First-principles data

Q: What does LAK give for ILaO4P2 (P4/mmm, No. 123)?
A: The DOS within ~0.2 eV of EF is 0.276 states/eV per atom.

Q: What does r²SCAN give for Ag5Pt (Cmmm, No. 65)?
A: The DOS within ~0.2 eV of EF is 0.250 states/eV per atom, the Voigt–Reuss–Hill shear modulus is 36.06 GPa, the Hill Young's modulus EH is 98.53 GPa, the νH is 0.366, the longitudinal wave speed cL in a polycrystal is 3.763 km s⁻¹ and the transverse wave speed cT in a polycrystalline solid is 1.728 km s⁻¹.

Q: What does HSE06+D3(BJ) give for NbMo3S4Se2Te2 (P3m1)?
A: The volume is 18.9 Å^3/atom.

Task: estimate the LDA result for cinnabar-type CdTe (P3121) (+0.5% uniaxial strain along [1-100]).
Answer: lowest ω_opt(Γ) (< 0 if imaginary) 26.84 cm^-1